DFT results

Compound & Symmetry & Theory & Calculated density [g/cc] & ⟨d$_{NN}$⟩ [Å] & Unit cell dimension a [Å] & Unit cell dimension b [Å] & Cell parameter along the c axis [Å] & Interaxial angle β in the conventional cell [°] \\
\hline
Mo$_2$TiWS$_8$ & Pm & PBE+D3(BJ) & 5.309 & 2.406 & 5.645 & 3.206 & 11.88 & 98.46 \\